Compound  System  Functional  Remark  Result
amorphous 2:1:3 indium-gallium-zinc oxide  Zn atom (neighbours O at 1.92, 1.98, 2.01 and 2.04 Å; H at 1.70 Å; nearest metal Ga at 3.03 Å; 1.7 Å from the defect) at interstitial H (charge 0; as H on metal; nearest metals Zn at 1.7 Å, In at 2.0 Å, Zn at 2.8 Å, Zn at 2.9 Å and Zn at 3.0 Å)  HSE06 on r²SCAN geometries  a learned potential made the glass; the structure isn't a minimum in HSE06; the isotropic part lacks core polarization; this form is never the stable one in HSE06  isotropic ⁶⁷Zn hyperfine coupling -62.4 MHz; principal ⁶⁷Zn hyperfine value (smallest in size) -44.5 MHz; principal ⁶⁷Zn hyperfine value (middle in size) -65.9 MHz; principal ⁶⁷Zn hyperfine value (largest in size) -76.7 MHz
gaseous Rh(CO)(NO)⁺  doublet, cation of: carbonyl(nitrosyl)rhodium  r²SCAN-D4//ωB97X-D3(BJ)  -  electronic energy of the quartet relative to the doublet 1.14 eV
Zn–Br pair (neutral atoms, isolated)  lowest electronic state found, spin-unrestricted  scalar-relativistic r²SCAN  -  expectation value of S² (1.2 Å apart) 0.75; expectation value of S² (1.3 Å apart) 0.75; expectation value of S² (1.4 Å apart) 0.75; expectation value of S² (1.5 Å apart) 0.75; expectation value of S² (1.6 Å apart) 0.75; expectation value of S² (1.8 Å apart) 0.75
monoclinic HfO₂ (P21/c)  stress-free  r²SCAN+rVV10  -  shortest edge of the pseudocubic cell 5.090 Å; middle edge of the pseudocubic cell 5.184 Å; longest edge of the pseudocubic cell 5.261 Å
the reaction CH3C(CH2)N* → CH3C(CH)N* + H* on W(110)  -  rev-vdW-DF2  not checked against measurements  reaction energy (each species adsorbed separately) -0.54 eV
Y in place of Zr paired with a vacancy of O at the 180° domain wall on (010) in polar orthorhombic (Pca21) ZrO2  with the tetragonal pattern reversed and the polar layers in register, which is locally Pbca, charge +1, defect at (0, 0, 0) and (-0.25, -0.25, 0.25) of the non-polar parent's cell, 3-fold O site, one defect per 54 Å² of wall, wall moving with oxygen crossing the cation plane  LDA on r²SCAN+rVV10 geometries  not checked against measurements  barrier for the same area of wall without the defect 0.690 eV
gas-phase negative ion formation via e⁻ + CHBrI → CHBr + I⁻  -  r²SCAN-D4//ωB97X-D3(BJ)  not checked against measurements; a ground state's spin is unsure  thermochemical threshold energy at 0 K -0.47 eV
non-crystalline Ga₂O₃  Ga atom (bonded to 4 O at 1.80 to 1.86 Å), defect-free, quenched sample 2  LAK on r²SCAN geometries  such values missed their lab check; a learned potential made the glass  quadrupole coupling C_Q of ⁷¹Ga 11.3 MHz
Mo thermal ALD on Mo(110) (precursor: Mo(allyl)Cp(CO)2, reactant: O₂)  doses: 10 Pa for 2 s then 100 Pa for 10 s, with 5 s purges  a mean-field microkinetic model on optB88-vdW//rev-vdW-DF2 (worse than guessing on published processes)  this model missed its lab check; the precursor already loosens a ligand as it lands; the model has no sink for the precursor's carbon, so any that stays limits growth; saturation is unsure, as dense layers rebuild the surface; self-limited growth  net Mo growth per cycle (400 °C) 1.3 atoms/nm²
L21 GaNi₂Sc  (001) top surface, current along [110], single crystal with fully diffuse surfaces  r²SCAN + a Boltzmann size-effect model  not checked against measurements; its bulk resistivity comes from a calculation that missed its lab check  thin-film resistivity at 295 K (5 nm thick) 27.6 μΩ cm; thin-film resistivity at 295 K (10 nm thick) 24.6 μΩ cm; thin-film resistivity at 295 K (20 nm thick) 23.1 μΩ cm
CH₃C(O)CH₂O* → CH₃C(CH₂)O* + O* on Cu(111)  -  r²SCAN+rVV10//rev-vdW-DF2  not checked against measurements  reaction energy (each species adsorbed separately) 0.01 eV
the aqueous equilibrium [As(OH)3] + C3H4O4 ⇌ [As(C3H3O4)(OH)2] + H2O  ligand, in any protonation state: malonate  r²SCAN-D4/SMD//B3LYP-D4 with 12 explicit outer waters  not checked against measurements, and ωB97M-V/SMD's mean absolute error on binding constants is 1.8 log units; a structure keeps a stray imaginary mode  log10 of the equilibrium constant at 25 °C -2.7
B-doped SiGe (F-43m, 8.7×10²⁰ cm⁻³, 3.7% of Si sites substituted)  ordered alloy, periodic array of neutral dopants, at the undoped r2SCAN lattice, no spin-orbit coupling  LAK on r²SCAN geometries  not checked against measurements  Fermi level below the valence band edge (undoped host with as many holes in rigid bands) 0.321 eV; density of states at the Fermi level (undoped host with as many holes in rigid bands) 4.4e+21 per eV per cm³
otherwise clean Ge(001)-2×1  reaction C(CH3)3* → H* + CH2C(CH3)2(g) (β-hydride elimination; the group's β H atom goes to a surface Ge atom that is two bonds from its site) at the two atoms of one dimer (Ge-C(CH3)3 and Ge-H), 2.56 nm² cell  transition-state theory on rev-vdW-DF2//r²SCAN+rVV10  not checked against measurements  log10 of the rate constant of crossing the barrier in s⁻¹ (300 °C) -1.3; log10 of the rate constant of crossing the barrier in s⁻¹ (400 °C) 0.9; log10 of the rate constant of crossing the barrier in s⁻¹ (500 °C) 2.5
ZrO₂:Gd (Pca2₁, 6.25% cation-site substitution, 1.56% of O sites vacant for charge balance)  (111) film at +2% biaxial strain, one quasi-random Zr30Gd2O63 cell, uniform polarization reversal with the polar and spacer layers swapping roles  r²SCAN+rVV10  not checked against measurements  switching barrier 8.9 meV per formula unit; energy of the reversed state relative to the start, with the dopants left in place -4.2 meV per formula unit; spontaneous polarization (half the charge switched along c) 41.3 μC/cm²; spontaneous polarization (normal to the film) 23.4 μC/cm²
gas-phase reaction RuHBr2 → RuBr + HBr  -  CCSD(T)//PBE0-D3(BJ)  not checked against measurements; spin-orbit coupling is treated only roughly; the program warned about an electronic state  reaction enthalpy at 298 K 221.6 kJ/mol